reaction of the OH⁻ anion with Si(GeH3)(OH)2–GeH3 (model compound for SiGe) that cleaves the Si–Ge linkage in water, no further explicit waters, etchant at 1 mol/L, associative path by ωB97M-V/SMD//B3LYP-D4 (remark: this method missed its lab check; with so few waters the separated reactants lie too high, so the etchant seems too reactive) -> relative electronic energy of the product complex (separated reactants set to zero) -168.1 kJ mol⁻¹